Computed values

[DFT-PBEsol] MgCo2Si (space group Fm-3m): average volume per atom = 11.2 Å3/atom